Calculations on vapor-phase BH2(NiPr2) splitting into neutral BH2 and NiPr2 fragments with CCSD(T)//ωB97X-D3(BJ) (remark: not checked against measurements) yield a bond dissociation energy at 0 K of 5.59 eV.
Calculations on a N atom occupying a C lattice site neighboring an O atom occupying a C lattice site (N_C–O_C) in 4H-SiC in P6_3mc (both defect sites at hexagonal (h) C positions, net magnetization 0 μB in charge state +3 and 1 μB in charge state +2) with r²SCAN (remark: the pair isn't bound at some charges; such barriers missed their lab check, and real ones can be far lower) yield a hole capture barrier E_b (classical, CCD, initial charge state q = +2) of 0.01 eV.
Calculations on the first intermediate in the aqueous cleavage of the Si-O bond of Si(OH)3-OH by H2PO4⁻ (3 further explicit waters, etchant at 1 mol/L, associative path; at this point: adduct) with B3LYP-D4/C-PCM yield a Si-O bond distance (bond to the leaving group) of 1.694 Å.
Calculations on the aqueous cleavage of the Si-C bond of Si(OSiH3)(OH)2-CH3 (a cluster model of a low-k organosilicate) by NH2O⁻ (3 further explicit waters, etchant at 1 mol/L, associative path) with PBE0-D3(BJ)/SMD//B3LYP-D4 (remark: this method missed its lab check) yield a relative Gibbs energy of the pre-reactive complex (25 °C, separated reactants as zero) of -23.7 kJ mol⁻¹, a relative Gibbs energy of TS1 (Si-O formation, 25 °C, separated reactants taken as zero) of 28.2 kJ mol⁻¹, a ΔG(separated reactants → intermediate adduct) at 25 °C of 17.2 kJ mol⁻¹, a Gibbs free energy change ΔG on going from the separated reactants to the second TS (Si–C scission and hydrogen transfer) at 25 °C of 130.6 kJ mol⁻¹ and a Gibbs free energy of the product complex relative to the separated reactants at 25 °C of -87.8 kJ mol⁻¹.
With r2SCAN+rVV10, we obtain for the pseudomorphic Ni_2ML/Ru(0001) surface (remark: the added element's arrangement is assumed) a WF of 4.45 eV.
With r2SCAN on HSE06 geometries, we obtain for Al on B's site next to O on N's site in h-BN in P63/mmc (at the measured lattice, charge 0, spin 1/2, about Cs symmetry, nucleus: Al with 3 N at 1.78 to 2.26 Å and 1 O at 1.88 Å, part of the defect, 2.34 Å from the atom with the most spin) (remark: the isotropic part lacks core polarization) an isotropic hyperfine parameter a for ²⁷Al of 510 MHz and a ²⁷Al dipolar hyperfine coupling b (A_∥ = a_iso + 2b) of 30.6 MHz.
Calculations on the reaction CO2* → CO* + O* on Ir(211) precovered with 9.1 CO per nm² (lateral cell area: 1.09 nm²) with RPBE//rev-vdW-DF2 yield an E_a,rev (from separately adsorbed products) of 0.65 eV and an E_TS relative to the gas-phase reactant of 2.18 eV.
With HSE06 on r2SCAN geometries, we obtain for a Zn atom (bonded to 4 O; 3.33 Å from the defect) at an O vacancy with one H 4.2 Å away (charge -1; as H on metal; the missing O was bonded to 2 In, 1 Ga and 1 Zn; the metals nearest to the vacant site are In at 1.6 Å, In at 2.0 Å, Zn at 2.2 Å, Ga at 3.3 Å and Ga at 3.4 Å) in amorphous InGaZnO4 (remark: such values missed their lab check; a learned potential made the glass; metals trap two of the electrons, and in HSE06 such forms are almost never as stable as charge +1) a ⁶⁷Zn quadrupole coupling constant (C_Q) of 19.0 MHz.
Calculations on a Cl atom (in ClP; bonded to P) of the adsorbed product of the step O-H* + O-PCl2* → (O)2PCl* + HCl (earlier: PCl3 binds at O-H and loses Cl as HCl) on amorphous SiO2 with 4.1 OH groups/nm² (at a coverage of 0.69/nm²) with r2SCAN on r2SCAN+rVV10 geometries (remark: one small patch, and a learned potential made the glass; the surface is metastable, as it has a lower form; the product may have lower forms) yield a net Bader charge of the chlorine atom in the ground state of -0.56 e, a Q_Bader of Cl (final state, incl. core-hole charge) of 0.11 e and a Bader electron gain ΔN of the adsorbate in response to core ionization (overestimates the transferred charge) of 0.23.
Calculations on a regular Si-O bond near the interface of Al2O3 on 4H-SiC(0001) (0.0 Å into the amorphous Al2O3 from interface 1, the Si face, (0001), of 4H-SiC against Al2O3, total charge 0, reaction: Si-O + H2 → Si-H + H-O) with HSE06 (remark: one path at one site in one model; not checked against measurements) yield a forward activation energy of 2.31 eV, an activation energy of the reverse reaction of 1.15 eV and an E_FS − E_IS of 1.17 eV.
With r2SCAN with a full core hole, we obtain for an O atom (neighbours Ga at 1.85 Å (which has 4 O), Ga at 1.92 Å (4 O), Ga at 1.94 Å (5 O)) in non-crystalline In-Ga oxide of metal composition In:Ga = 1:2 (quenched sample no. 6, free of defects, convolved with a 1 eV broadening function, energies calibrated on the observed peak of ZnO) (remark: such values missed their lab check; a learned potential made the glass) a X-ray absorption onset E_onset at the O K edge (0.25 Mb criterion) of 532.72 eV, a centroid energy of the O K-edge absorption spectrum between 528 and 548 eV of 538.99 eV, a photon energy of the 1st of 4 absorption maxima at the oxygen K edge of 534.2 eV, a photon energy of O K-edge absorption peak 2 of 4 of 537.9 eV, an O K-edge XANES peak position (peak 3 of 4) of 541.9 eV and a X-ray absorption peak energy E_p (O K edge, 4th of 4 peaks) of 543.9 eV.
Calculations on Nb on Zr's site next to Sc on Zr's site in monoclinic ZrO2 in P21/c (charge +1, spin 1/2, about C1 symmetry, nucleus: Nb with 7 O at 1.87 to 2.32 Å, part of the defect, 4.27 Å from the atom with the most spin) with HSE06 (remark: transition-metal guests' couplings missed their lab check; a lower, rearranged state exists) yield a ⁹³Nb HFC principal value (smallest in magnitude) of 0.13 MHz, a principal component of A(⁹³Nb) with the second-largest absolute value of -0.18 MHz, a largest-magnitude principal value of the ⁹³Nb hyperfine tensor of 0.35 MHz and an A_iso,core(⁹³Nb) of 0.03 MHz.
Calculations on an ordered alloy with Sc substituting for 1 of 16 Mo atoms in Mo in Im-3m (Mo15Sc cell in Pm-3m, no net charge, uniaxial-stress tension in [100], other stress components zero) with PBEsol yield a true stress at 1% elongation of 3.61 GPa, a true stress at 2.5% elongation of 8.64 GPa, a true stress at 5% elongation of 16.0 GPa, a true stress at 7.5% elongation of 21.6 GPa, a true stress at 10% elongation of 25.9 GPa and a true stress at 12.5% elongation of 27.9 GPa.
Calculations on an O atom (bonded to 3 In at 2.06 to 2.17 Å) in amorphous In-Ga-Zn-O (In:Ga:Zn = 3:1:1) (melt-quench model no. 7, without defects) with r2SCAN with semicore states (remark: such values missed their lab check; a learned potential made the glass) yield a NQCC C_Q for ¹⁷O of 3.03 MHz.
Calculations on a C atom (in C5H7O2; bonded to 3 H and C; one of 2 alike) of reacted acetylacetone (enol) (split into C5H7O2 (on Si) and H (on N)) on beta-Si3N4 (10-10) (clean surface) (at a coverage of 0.76/nm²) with PBEsol ΔSCF on r2SCAN+rVV10 geometries (remark: not checked against measurements; other products may be lower; less sure, as electrons probably drifted into a level that the hole pulls down) yield a C 1s core-level shift relative to C bonded to 3 H and C in gas-phase Hacac, averaged over 2 such atoms of -0.05 eV.
With TASK, we obtain for a Se vacancy with added NH near the interface of amorphous HfO2 on monolayer WSe2 (interface 1, 1.6 Å deep in the monolayer WSe2) (remark: one site in one model; one charge is only metastable; the passivant doesn't stay bonded at the defect; the same calculation in HSE06 missed its lab check) an ε(+2/+1) − E_VBM (monolayer WSe2) of -0.17 eV, an ε(+1/0) − E_VBM (monolayer WSe2) of -0.12 eV and an ε(0/-2) − E_VBM (monolayer WSe2) of 1.64 eV.